Calculated properties

We ran rev-vdW-DF2//r2SCAN+rVV10 on the reaction H(g) + Cl* → HCl(g) (abstraction by a radical) at a surface C atom at a step's edge on otherwise H-covered 4H-SiC(0001) with bilayer steps (a neighbouring C bears H, 2.62 nm² cell) (remark: not checked against measurements) and found that its adsorption energy before reaction (negative if bound) is -0.09 eV, its E(separated products) − E(separated reactants) is -1.39 eV, its energy of the adsorbed products relative to the separated reactants, before desorption is -1.55 eV and its desorption energy E_des (gaseous product) is 0.16 eV.
We ran r2SCAN+rVV10 on the etch step (*Si)(*SiH)SiF2 + HCl(g) → (*Si)SiClF2 + *SiH2 (HCl breaking the Si-Si chain bond; once the site has reacted with 1 HF) on H-Si(110) surface with each top Si atom singly terminated (periodic slab with a lateral area of 1.25 nm²) (remark: not checked against measurements) and found that its reactant adsorption energy (negative if bound) is -0.21 eV, its ΔE (separated reactants → product) is -0.10 eV and its energy of reaction from isolated reactants to product at the most favorable site sampled is -0.22 eV.